DFT results

Formula & Space group & Case & Theory & Remark & Surface formation energy [J/m^2] \\
\hline
(110) tetragonal ZrTiCu2 surface & #123 & 6.7 Å film & MACE-MPA-0 (machine-learned potential) & - & 1.55 \\
L12 Ni3Fe & Pm-3m & (111) surface, 6.0 Å film & DFT-LDA & - & 2.61 \\
(010) orthorhombic In2AlAsSb2 surface & #44 & 13.2 Å film & PET-OMAD-S (machine-learned potential) & - & 0.42 \\
Ga3AsSb2 & I-4m2 & (100) surface, 8.5 Å film & GGA-PBEsol & - & 0.58 \\
(100) tetragonal LaIrSi3 surface & #107 & 8.6 Å film & r2SCAN meta-GGA & doubtful: it includes the strain energy of another functional's geometry & 1.32 \\
(100) monoclinic HfTi surface & #5 & 14.4 Å film & DFT-LDA & doubtful: it includes the strain energy of another functional's geometry & 2.46 \\
(100) CrB-type NiB surface & - & 5.8 Å film & GGA-PBEsol & - & 2.70 \\
Ni2CuAl & Pmm2 & (110) surface, 4.2 Å film & GGA-PBE & doubtful: it includes the strain energy of another functional's geometry & 1.38 \\